When Bi1 Cl1 Nb1 (space group P3m1) is calculated with PBE+D3(BJ), the electronic DOS in a window of about ±0.2 eV centered on the Fermi energy is 0.567 states/eV per atom and the ⟨v_F⟩ is 4.246 10⁵ m/s.

When Co1 Ge1 Ni1 Si1 (space group Pmn2_1) (-3.6% biaxial strain in the (001) plane) is calculated with DFT-r2SCAN, the electronic DOS in a window of about ±0.2 eV centered on the Fermi energy is 0.381 states/eV per atom.

When Fe1 Ni2 O6 Te1 (space group R3) (+2% biaxial strain in the (0001) plane) is calculated with PBE+U (remark: not the ground state; doubtful), the electronic DOS in a window of about ±0.2 eV centered on the Fermi energy is 0.117 states/eV per atom, the spin polarization near the Fermi level is -56.69 % and the largest on-site spin moment is 4.108 μB.

When Co1 Fe2 Pd1 (space group I4/mmm) is calculated with DFT (LDA), the electronic DOS in a window of about ±0.2 eV centered on the Fermi energy is 1.010 states/eV per atom, the ⟨v_F⟩ is 3.099 10⁵ m/s, the spin polarization near the Fermi level is -60.75 % and the largest on-site spin moment is 2.662 μB.

We ran DFT-r2SCAN on VBC (space group P-6m2) and found that its electronic DOS in a window of about ±0.2 eV centered on the Fermi energy is 0.572 states/eV per atom and its ⟨v_F⟩ is 4.595 10⁵ m/s.

We ran DFT-r2SCAN on Hf1 Nb1 Si4 Ti2 (space group Pmmm) (+2.4% biaxial strain in the (001) plane, other dimensions held) and found that its electronic DOS in a window of about ±0.2 eV centered on the Fermi energy is 0.554 states/eV per atom, its energy relative to the unstrained structure is 14.99 meV/atom and its mean in-plane stress (negative in compression) is 6.114 GPa.

When Ag1 Li3 (space group Fm-3m) (+0.8% biaxial strain in the (001) plane) is calculated with DFT-r2SCAN, the electronic DOS in a window of about ±0.2 eV centered on the Fermi energy is 0.342 states/eV per atom, the ⟨v_F⟩ is 8.294 10⁵ m/s, the energy relative to the unstrained structure is 0.096 meV/atom and the mean in-plane stress (negative in compression) is 0.103 GPa.

When As1 Li2 P1 Pb1 (space group P4mm) is calculated with PBE+D3(BJ), the electronic DOS in a window of about ±0.2 eV centered on the Fermi energy is 0.396 states/eV per atom.

We ran PW91 on a two-dimensional crystal of Co1 Cu1 Se1 Te1 (on the lattice of FeCoSeTe) and found that its electronic DOS in a window of about ±0.2 eV centered on the Fermi energy is 0.853 states/eV per atom, its spin polarization near the Fermi level is -43.26 % and its largest on-site spin moment is 1.732 μB.

We ran rSCAN on MoSi2-type TaNi2 and found that its electronic DOS in a window of about ±0.2 eV centered on the Fermi energy is 0.404 states/eV per atom and its ⟨v_F⟩ is 4.461 10⁵ m/s.

We ran DFT-PBE on Mo1 Ru1 (space group P-6m2) and found that its electronic DOS in a window of about ±0.2 eV centered on the Fermi energy is 0.905 states/eV per atom and its ⟨v_F⟩ is 5.024 10⁵ m/s.

When ordered V3Ge0.5Si0.5 (space group Pm-3) (-1% uniaxial strain along [001]) is calculated with DFT-PBE, the electronic DOS in a window of about ±0.2 eV centered on the Fermi energy is 1.402 states/eV per atom, the energy relative to the unstrained structure is 0.655 meV/atom and the uniaxial stress σ (positive in tension) is -1.935 GPa.

We ran DFT-r2SCAN on ordered CdS0.5Se0.25Te0.25 (space group Pmmm) (remark: doubtful) and found that its electronic DOS in a window of about ±0.2 eV centered on the Fermi energy is 0.084 states/eV per atom.

When Mn3 Se2 (space group P4mm) (+4.5% shear strain between [100] and [001]) is calculated with DFT-PBE, the electronic DOS in a window of about ±0.2 eV centered on the Fermi energy is 0.721 states/eV per atom, the spin polarization near the Fermi level is -28.18 % and the largest on-site spin moment is 2.424 μB.

When CoNiAl2 (space group P4/mmm) (+2.4% biaxial strain in the (100) plane) is calculated with DFT-PBE, the electronic DOS in a window of about ±0.2 eV centered on the Fermi energy is 0.549 states/eV per atom and the ⟨v_F⟩ is 3.949 10⁵ m/s.

When SnBi2S6 (space group R3) (-1% biaxial strain in the (0001) plane) is calculated with PBE+D3(BJ), the electronic DOS in a window of about ±0.2 eV centered on the Fermi energy is 0.472 states/eV per atom, the energy relative to the unstrained structure is 1.017 meV/atom and the mean in-plane stress (negative in compression) is -0.680 GPa.

When HfZr2TiN4 (space group P4mm) is calculated with LAK, the electronic DOS in a window of about ±0.2 eV centered on the Fermi energy is 0.367 states/eV per atom.

We ran DFT-PBEsol on a two-dimensional crystal of lanthanum dibromide (+1% biaxial strain in its plane) and found that its electronic DOS in a window of about ±0.2 eV centered on the Fermi energy is 1.516 states/eV per atom.

When C3 Hf2 Ti1 (space group P-3m1) is calculated with DFT-PBEsol, the electronic DOS in a window of about ±0.2 eV centered on the Fermi energy is 0.148 states/eV per atom.

We ran TPSS on copper antimony diselenide (space group P3m1) and found that its electronic DOS in a window of about ±0.2 eV centered on the Fermi energy is 0.507 states/eV per atom and its ⟨v_F⟩ is 3.987 10⁵ m/s.

When NaCl-type yttrium monoselenide (at 4 GPa) is calculated with PW91, the electronic DOS in a window of about ±0.2 eV centered on the Fermi energy is 0.492 states/eV per atom and the ⟨v_F⟩ is 8.539 10⁵ m/s.

We ran TPSS on hcp K (space group P63/mmc) and found that its electronic DOS in a window of about ±0.2 eV centered on the Fermi energy is 0.741 states/eV per atom and its ⟨v_F⟩ is 7.916 10⁵ m/s.

When Ti5CN4 (space group Immm) (-2.4% uniaxial strain along [001]) is calculated with DFT-PBE, the electronic DOS in a window of about ±0.2 eV centered on the Fermi energy is 0.383 states/eV per atom, the energy relative to the unstrained structure is 8.410 meV/atom and the uniaxial stress σ (positive in tension) is -11.37 GPa.

When Ag1 Au1 Ca2 P2 (space group P-6m2) (on the lattice of Sr2AgAuP2) is calculated with DFT-PBE (remark: doubtful), the electronic DOS in a window of about ±0.2 eV centered on the Fermi energy is 0.064 states/eV per atom.

We ran DFT-r2SCAN on tantalum mononitride (space group P6_3/mmc) (-3% biaxial strain in the (0001) plane) and found that its electronic DOS in a window of about ±0.2 eV centered on the Fermi energy is 0.187 states/eV per atom, its ⟨v_F⟩ is 5.948 10⁵ m/s, its energy relative to the unstrained structure is 51.85 meV/atom and its mean in-plane stress (negative in compression) is -27.03 GPa.

We ran DFT-PBEsol on Ag2 Mn1 Sn1 (space group Fm-3m) and found that its electronic DOS in a window of about ±0.2 eV centered on the Fermi energy is 0.336 states/eV per atom, its ⟨v_F⟩ is 7.108 10⁵ m/s, its spin polarization near the Fermi level is -34.85 %, its elastic constant C11 is 91.79 GPa, its elastic constant C12 is 100.2 GPa and its elastic constant C44 is 49.10 GPa.

When HgZnGaP2 (space group P2/m) is calculated with DFT (LDA), the electronic DOS in a window of about ±0.2 eV centered on the Fermi energy is 0.326 states/eV per atom.

When Ti1 V1 (space group I4_1/amd) (on the lattice of TiNb) is calculated with DFT-PBEsol (remark: doubtful), the electronic DOS in a window of about ±0.2 eV centered on the Fermi energy is 2.152 states/eV per atom, the spin polarization near the Fermi level is -14.54 % and the largest on-site spin moment is 0.604 μB.

We ran DFT-PBEsol on Ti2CoAl3 (space group P4mm) (at 2.5 GPa) and found that its electronic DOS in a window of about ±0.2 eV centered on the Fermi energy is 0.780 states/eV per atom.

When C2 F1 Ti3 (space group P-4m2) (+3.38% shear strain between [100] and [001]) is calculated with DFT-PBEsol, the electronic DOS in a window of about ±0.2 eV centered on the Fermi energy is 0.880 states/eV per atom, the energy relative to the unstrained structure is 2.618 meV/atom and the shear stress component is 2.204 GPa.

When ordered Hf0.5Zr0.5W0.5Mo1.5 (space group R3m) is calculated with optB86b-vdW, the electronic DOS in a window of about ±0.2 eV centered on the Fermi energy is 0.515 states/eV per atom.

When tetragonal NiZn (-3% uniaxial strain along [100]) is calculated with DFT (LDA), the electronic DOS in a window of about ±0.2 eV centered on the Fermi energy is 0.322 states/eV per atom.